Calculated properties

| crystal | space group | case | functional | result |
|---|---|---|---|---|
| SnO2 | P-3m1 | sheet, 3 layers | r2SCAN+D3(BJ) | electron effective mass 0.29 electron masses |
| NiCu4 | I4/m | (110) facet, 7.9 Å thick layer | GGA-PBEsol | density of states within about 0.2 eV of the Fermi level 0.500 states/eV per atom |